DFT results

* CaMg5InGa [C2/c]: r²SCAN (remark: doubtful: the k-mesh, or the interpolation on it, may be too coarse) average distance from the In site to its 9 nearest neighbors 3.020 angstrom
* MgZrPd2 [P63/mmc]: TM mean atomic volume 17.7 Å³ per atom
* Al2Zr2TeSe [P4mm], +2% (110) biaxial strain: PBEsol (remark: doubtful) index of refraction n for 589 nm light 2.758
* Cd3BeS2Te2 [Pmm2]: PET-MAD-S 1.6 (machine-learned potential) lowest optical phonon frequency at Γ (imaginary shown as negative) 29.42 cm⁻¹